Calculated properties

- H in an interstitial position in amorphous In-Ga-Sn-Zn oxide (In:Ga:Sn:Zn = 2:1:1:2), simulation cell of 145 atoms, sample ID 5, Fermi level at the conduction band bottom, energies vs. ½H$_{2}$: DD-PBE0 (remark: a learned potential made the glass; the activation energy is too high, to judge by measurements on In-Ga-Zn oxides) combined formation (lowest) and long-range migration energy, E$_{f}$ + E$_{b}$, in the +1 charge state 0.35 eV
- H_i in a-InGaZnO$_{4}$, mean over samples, E$_{F}$ = E$_{c}$, versus ½H$_{2}$: HSE06 (remark: a learned potential made the glass; the activation energy is too high, to judge by measurements) combined formation (lowest) and long-range migration energy, E$_{f}$ + E$_{b}$, in the +1 charge state 0.28 eV
- interstitial H in amorphous In-Zn oxide (In:Zn = 5:1), 174-atom sample no. 7, Fermi level at the conduction band minimum, against ½H2: DD-PBE0 (remark: a learned potential made the glass; the activation energy is too high, to judge by measurements) combined formation (lowest) and long-range migration energy, E$_{f}$ + E$_{b}$, in the +1 charge state -0.07 eV
- interstitial H in amorphous Sn-Zn oxide (Sn:Zn = 1:2), 154-atom sample no. 6, Fermi level at the conduction band minimum, against ½H2: HSE06 (remark: a learned potential made the glass; the activation energy is too high, to judge by measurements on In-Ga-Zn oxides) combined formation (lowest) and long-range migration energy, E$_{f}$ + E$_{b}$, in the +1 charge state 0.33 eV
- a-In-Sn-Zn-O (In:Sn:Zn = 4:1:1) containing an H_i defect, simulation cell of 150 atoms, sample ID 5, Fermi level at the conduction band bottom, energies vs. ½H$_{2}$: HSE06 (relaxed in HSE06) (remark: a learned potential made the glass; the activation energy is too high, to judge by measurements on In-Ga-Zn oxides) combined formation (lowest) and long-range migration energy, E$_{f}$ + E$_{b}$, in the +1 charge state -0.24 eV
- a-In-Ga-Mg-O (In:Ga:Mg = 1:1:1) containing an H_i defect, simulation cell of 154 atoms, sample ID 2, Fermi level at the conduction band bottom, energies vs. ½H$_{2}$: DD-PBE0 (remark: a learned potential made the glass; the activation energy is too high, to judge by measurements on In-Ga-Zn oxides) combined formation (lowest) and long-range migration energy, E$_{f}$ + E$_{b}$, in the +1 charge state 1.10 eV
- interstitial H in amorphous In-Hf-O with an In/Hf atomic ratio of 5/1, simulation cell of 155 atoms, sample ID 6, Fermi level at the conduction band bottom, energies vs. ½H$_{2}$: r²SCAN (remark: a learned potential made the glass; the activation energy is too high, to judge by measurements on In-Ga-Zn oxides) combined formation (lowest) and long-range migration energy, E$_{f}$ + E$_{b}$, in the +1 charge state 0.16 eV
- a-In-Ga-Zn-O (In:Ga:Zn = 1:1:4) containing an H_i defect, simulation cell of 156 atoms, sample ID 2, Fermi level at the conduction band bottom, energies vs. ½H$_{2}$: r²SCAN (remark: a learned potential made the glass; the activation energy is too high, to judge by measurements) combined formation (lowest) and long-range migration energy, E$_{f}$ + E$_{b}$, in the +1 charge state -0.18 eV
- interstitial H in amorphous In-Ge-O with an In/Ge atomic ratio of 5/1, simulation cell of 155 atoms, sample ID 5, Fermi level at the conduction band bottom, energies vs. ½H$_{2}$: DD-PBE0 (remark: a learned potential made the glass; the activation energy is too high, to judge by measurements on In-Ga-Zn oxides) combined formation (lowest) and long-range migration energy, E$_{f}$ + E$_{b}$, in the +1 charge state 0.02 eV
- interstitial H in amorphous In-Ga oxide (In:Ga = 1:2), 180-atom sample no. 2, Fermi level at the conduction band minimum, against ½H2: HSE06 (relaxed in HSE06) (remark: a learned potential made the glass; the activation energy is too high, to judge by measurements) combined formation (lowest) and long-range migration energy, E$_{f}$ + E$_{b}$, in the +1 charge state 0.45 eV
- interstitial H in amorphous In-W oxide (In:W = 5:1), 165-atom sample no. 6, Fermi level at the conduction band minimum, against ½H2: r²SCAN (remark: a learned potential made the glass; the activation energy is too high, to judge by measurements on In-Ga-Zn oxides) combined formation (lowest) and long-range migration energy, E$_{f}$ + E$_{b}$, in the +1 charge state 0.34 eV